crystal	case	method	remark	result
decomposition of surface-bound NH3 to surface-bound NH2 and H on Ru(10-15) with 5.9 coadsorbed C2H5 per nm²	1.35 nm² cell	rev-vdW-DF2	this method missed its lab check on clean surfaces' barriers; the layer has a lower arrangement that the search missed; the layer rearranges into a higher form than its reference, and a lower one may exist; the search may have missed a lower arrangement of the layer	transition-state energy relative to the adsorbed reactant 0.89 eV; TS energy shift, covered minus clean surface, gas-referenced 0.62 eV
LiNbO3-type lithium metatantalate	point defect As_Ta	G₀W₀@r2SCAN + r2SCAN relaxation energies	the host's gap is unsure; the carriers probably lie mostly on the host's atoms; not converged with the cell's size; not checked against measurements	(0/−2) defect level above the top of the valence band 3.97 eV